Computed values

| crystal | symmetry | functional | remark | result |
|---|---|---|---|---|
| MoCu2Ag | P4/mmm | MACE-MPA-0 (machine-learned potential) | without LO-TO splitting | highest zone-center phonon 200 cm⁻¹ |
| Cd4Zn2SeS3Te2 | C2 | Stillinger-Weber (force field) | - | shear modulus (Hill average) 26.71 GPa; Young's modulus (Hill average) 69.69 GPa; highest zone-centre vibration of the computed cell 411.0 cm⁻¹; energy of mixing from Cd2ZnS2Te and Cd2ZnSe2Te in the I-4m2 structure 3.830 meV/atom; Poisson's ratio (Hill average) 0.305; longitudinal speed of sound in a polycrystal 4.223 km/s |